Calculated properties

r2SCAN meta-GGA predicts that Ba$_4$MnFeWSbO$_{12}$ [P4$_2$mc] has a volume per atom of 13.8 Å³ per atom.
r2SCAN meta-GGA gives Ta3N4 [Pnnm] a formation energy per atom of -1.23 eV/atom.
r2SCAN meta-GGA predicts that Ba$_2$ZnP$_2$ [Ibam] has a magnetization M of 0.00 Bohr magnetons per atom.
r²SCAN+rVV10 predicts that InAlSe$_3$ [Cmc2$_1$] has a magnetization M of 0.00 Bohr magnetons per atom.
r²SCAN+U predicts that Cu$_3$Fe$_3$Sc$_5$CrO$_{15}$ [P31m] has a stabilisation energy of the lowest-energy order found (collinear or non-collinear) with respect to the candidate's own magnetic order of 11.2 meV per magnetic atom, an energy lowering due to spin noncollinearity with the structure frozen of 13.9 meV per magnetic atom, an energy gain of noncollinear order over the lowest collinear state of 11.0 meV per magnetic atom, an energy gain of noncoplanar order over the lowest coplanar or collinear state of 0.0 meV per magnetic atom and a ΔE = E(FM) − E(lowest order, noncollinear included) of 198 meV per magnetic atom.
r2SCAN meta-GGA gives Ti$_2$Zn$_3$Si [Pmma] a formation energy per atom of -0.33 eV/atom.
r2SCAN meta-GGA predicts that W$_9$C [Pmmn] has a magnetization M of 0.00 Bohr magnetons per atom.
r²SCAN+rVV10 predicts that Fe$_2$NbSb [P3m1] (remark: the magnetic order is undecided) has a highest magnetic moment on any atom of 2.85 μB, a magnetic polarization J of 0.49 T, an absolute spin polarisation at the Fermi level of 63 % and a lowest energy among non-FM spin configurations, referenced to FM of 0.0 meV per magnetic atom.
r²SCAN+U+rVV10 predicts that MnGa$_2$Cl$_8$ [Pc] has a modulus of rigidity of 9 GPa and a tensile modulus of 22 GPa.
r²SCAN+rVV10 predicts that Zn$_3$O$_2$S [Cc] has a volume per atom of 13.8 Å³ per atom.
r2SCAN meta-GGA predicts that TiVN$_2$ [P4/nmm] has a formation energy per atom of -1.60 eV/atom.
r²SCAN+rVV10 gives Ge$_2$WO$_7$ [P$\bar{1}$] a volume per atom of 10.0 Å³ per atom.
r2SCAN meta-GGA gives Hf$_5$Ti$_2$B$_2$ [Pmma] a calculated bandgap of 0.00 eV.
r²SCAN+U predicts that TiF$_2$ [P$\bar{3}$1m] (remark: the magnetic order is undecided) has a highest magnetic moment on any atom of 1.44 μB, a magnetic polarization J of 0.20 T and a lowest energy among non-FM spin configurations, referenced to FM of -26.5 meV per magnetic atom.
r2SCAN meta-GGA gives Ti$_5$Fe$_3$C [P4/mmm] a bulk elastic modulus of 131 GPa.
r²SCAN+rVV10 predicts that ZrTaV$_2$Se$_6$ [R3] has a formation energy per atom of -1.15 eV/atom.